Simulation summary

formula, space group, case, functional, remark, ionization potential (IP) [eV]
In2S2Se, R-3m, "sheet, 1 layer", rMGGAC, "doubtful: the run may have ended in a false, metastable or unconverged electronic or spin state", 7.3
CsPdTe, C2/m, "(010) face, 6.9 Å thick film", PBEsol, -, 3.5